CsOsF$_{6}$ (space group R$\bar{3}$, no. 148), +3% axial strain along [1$\bar{1}$00] at fixed cross-section by HSE (remark: doubtful: two programs disagree under PBEsol) -> distance from cesium to the closest atom in its first coordination shell 3.212 Å, longest Cs bond length in the first coordination shell 3.394 Å
Sr$_{2}$ZnO$_{2}$ClBr (space group I4mm, no. 107) by r²SCAN (remark: without LO-TO splitting) -> highest Γ-point phonon frequency 493 cm⁻¹